Crystal; Symmetry; Case; Functional; Cauchy stress at 11.1% tensile strain [GPa]; Cauchy stress at 12.5% tensile strain [GPa]; Cauchy stress at 15% tensile strain [GPa]
Ru; P6_3/mmc, #194; ordered alloy with Mn substituting for 1 of 16 Ru atoms, charge-neutral Ru15Mn cell with P-6m2 symmetry, under [0001] uniaxial tensile stress, remaining stresses zero; DFT (PBEsol); 41.3; 40.7; 39.3